DFT results

In2Al2Se3S3 in C2 by DFT-PBE (remark: doubtful: it includes the strain energy of another functional's geometry) -> formation energy referenced to the R32 phases of InAlS₃ and InAlSe₃ 7.502 meV/atom
In2Al2Se5S in C2 by DFT-r2SCAN (remark: doubtful: it includes the strain energy of another functional's geometry) -> formation energy referenced to the R32 phases of InAlS₃ and InAlSe₃ 2.189 meV/atom